DFT results

PET-OMAD-S+D3(BJ) (machine-learned potential) predicts that trigonal As1 In3 P1 Sb1 in P3m1 (remark: without LO-TO splitting) has a top optical phonon of 320 cm⁻¹.
SevenNet-l3i5 (machine-learned potential) gives rhombohedral C7 Mo2 Ta3 V2 in R3m (remark: without LO-TO splitting) a top optical phonon of 683 cm⁻¹.
SevenNet-0 (machine-learned potential) predicts that orthorhombic As4 Cd5 Na2 P2 Zn3 in Fmm2 (remark: without LO-TO splitting) has a top optical phonon of 241 cm⁻¹.
rVV10 gives monoclinic C$_{12}$H$_{4}$Br$_{4}$O$_{2}$ in P2$_{1}$/c (at a pressure of 4 GPa) (remark: without LO-TO splitting) a top optical phonon of 3149 cm⁻¹.